Calculated properties

Formula & Symmetry & System & Functional & Remark & Result \\
\hline
Sn$_{2}$AgTe$_{4}$ & R$\bar{3}$m & - & r2SCAN+rVV10 & - & cell volume per atom 30 Å3/atom \\
ordered InTe$_{0.75}$Se$_{0.25}$ & P2/c & - & r2SCAN+rVV10 & - & cell volume per atom 28 Å3/atom \\
monoclinic hafnium dioxide & P2$_{1}$/c & $\mathrm{Y_{Hf}}$–$\mathrm{F_{i}}$ center & HSE & Y_Hf–F_i(+1) can rearrange into a lower defect; Y_Hf–F_i(+1) is lower with its parts further apart; the host may rearrange around Y_Hf–F_i(+1); a lower state of Y_Hf–F_i(+1) may be missing; Y_Hf–F_i can rearrange into a lower defect; F_i(+1) can rearrange into a lower defect; F_i can rearrange into a lower defect & pairing energy ($\mathrm{Y_{Hf}}^{×}$ + $\mathrm{F_{i}}^{•}$ -> ($\mathrm{Y_{Hf}}$-$\mathrm{F_{i}}$)$^{•}$, positive if bound) 0.88 eV \\
HgSeTe (Te content 88.1%) & P3$_{2}$21 & random mixed crystal & r2SCAN+rVV10 & - & formation energy -0.2 eV/atom \\
ZnMg$_{2}$P$_{2}$ & P3m1 & point defect $\mathrm{Co_{Mg}}$, site 1a at 0 0 0 & r2SCAN with HSE06 band edges & further charges may be stable & ε(2+/0) − E$_{v}$ 0.11 eV; E$_{c}$ − ε(2+/0) 1.54 eV; acceptor ionization energy (0/−) 1.12 eV; E$_{c}$ − ε(0/−) 0.53 eV \\
PtSbS$_{4}$ & C2/m & - & r2SCAN+rVV10 & - & E$_{exf}$ per unit area 20.1 meV/Å²; per-atom exfoliation energy 75 meV/atom; monolayer DOS at E$_{F}$ 0.51 per eV per atom; monolayer work function 5.04 eV; single-layer thickness (outermost atoms, center to center) 2.93 Å \\
Pd$_{2}$FeSe$_{2}$ & Ibam & dilute Cu impurity & r²SCAN & it replaces Fe & E$_{sol}$ at the solubility limit 0.43 eV; volume change ΔV -0.3 Å³ per solute atom \\
Te3SeO8 & P-1 & (101) surface, ending in Te over O, from the bulk band edges & HSE & - & E$_{vac}$ − E$_{VBM}$ 6.6 eV \\
low-temperature Ag$_{7}$PS$_{6}$ argyrodite & - & point defect $\mathrm{Cu_{i}}$, in the growth that favours it most & r2SCAN with HSE06 band edges & further charges may be stable & E$_{f}$(q = +1, E$_{F}$ = E$_{VBM}$) -0.36 eV; E$_{f}$(q = -1, E$_{F}$ = E$_{VBM}$) 3.50 eV \\
Mg2In2Se5 & P-3m1 & Zn on In's site & r2SCAN+rVV10 with HSE06 band edges & - & no. of unpaired e⁻ (charge +1) 0.00; no. of unpaired e⁻ (charge 0) 1; no. of unpaired e⁻ (charge -1) 0.00 \\
strontium thioaluminate (SrAl$_{2}$S$_{4}$) & Fddd & point defect $\mathrm{Cl_{S}}$, site 32h at 0.0 0.25 0.67, in the growth that favours it most & r2SCAN with HSE06 band edges & - & E$_{f}$(q = +1, E$_{F}$ = E$_{VBM}$) -1.80 eV; E$_{f}$(q = 0, E$_{F}$ = E$_{VBM}$) 2.05 eV; E$_{f}$(q = -1, E$_{F}$ = E$_{VBM}$) 5.64 eV; E$_{f}$(q = -2, E$_{F}$ = E$_{VBM}$) 10.22 eV; E$_{f}$(q = -3, E$_{F}$ = E$_{VBM}$) 15.21 eV \\
HfInCuS$_{4}$ & Imma & point defect $\mathrm{N_{S}}$, site 8h at 0 0.01 0.25 & DD-RSH-CAM & - & ε(+/−) − E$_{v}$ 0.47 eV; E$_{c}$ − ε(+/−) 1.19 eV \\